Crystal	System	Method	Remark	Result
interstitial H near the interface of GeO2 on Ge(001)	2.5 Å into the Ge from interface 2, bonded to 1 O at charge +1, bonded to 1 Ge at charge -1	DFT-HSE06	one site in one model	total spin magnetic moment (q = -1) 0.00 Bohr magnetons; closest-neighbor bond length of the H atom, to Ge, charge state -1 1.527 angstrom; IAO atomic charge of H for the defect in charge state -1 -0.03 e
In on Hf's site near the interface of amorphous HfO2 on amorphous In3GaZn2O8	0.0 Å into the amorphous In3GaZn2O8 from interface 1, at a site bonded to 6 O	DFT-HSE06	one site in one model	total spin magnetic moment (q = 0) 1 Bohr magnetons; closest-neighbor bond length of the In atom, to O, charge state 0 2.070 angstrom; IAO atomic charge of In for the defect in charge state 0 1.16 e; maximum Hirshfeld spin moment on a single atom (O), charge state 0 0.59 Bohr magnetons
an N vacancy with added F near the interface of Si3N4 on the polar faces of Al0.25Ga0.75N	1.4 Å into the Al0.25Ga0.75N from interface 1, the metal face, (0001), of Al0.25Ga0.75N against Si3N4	DFT-HSE06	one site in one model	total spin magnetic moment (q = +2) 0.00 Bohr magnetons; closest-neighbor bond length of the F atom, to Ga, charge state +2 2.137 angstrom; IAO atomic charge of F for the defect in charge state +2 -0.44 e
missing O atom with added F near the SiO₂/Si(001) interface (model 3)	depth in a-SiO₂ = 0.4 Å, relative to interface 1	DFT-HSE06	one site in one model; the passivant doesn't stay bonded at the defect; its rebonding leaves an atom further out short of a bond; its depth differs with its charge	total spin magnetic moment (q = -1) 0.00 Bohr magnetons; closest-neighbor bond length of the F atom, to Si, charge state -1 1.578 angstrom; IAO atomic charge of F for the defect in charge state -1 -0.55 e
paired Fe_Mo and O_S substitutionals at adjacent sites in free-standing monolayer 2H-MoS₂	-	DFT-HSE06	such sites, shapes and spins missed their lab check	total magnetic moment (spin only) in charge state -2 4 Bohr magnetons; shortest Fe–O bond length, charge state -2 2.09 angstrom; Bader charge of the Fe atom in charge state -2 1.29 e; shortest O–Mo bond length, charge state -2 1.98 angstrom; Bader charge of the O atom in charge state -2 -1.10 e